Computed values

* a free-standing (112) film of 8 cation layers cut from tetragonal (P42/nmc) Hf0.5Zr0.5O2, indexed on a 3.6 × 3.6 × 5.2 Å cell, Hf and Zr in alternate planes, with 1 × (O replaced by 2 F) on each face per 37 Å² cell: r2SCAN+rVV10 (remark: not checked against measurements; it may have no barrier to the lower form; only metastable) mean cation Bader charge in cation layer 7 (counted from the face with the higher vacuum level) 2.66 e, mean cation Bader charge in cation layer 8 (counted from the face with the higher vacuum level) 2.68 e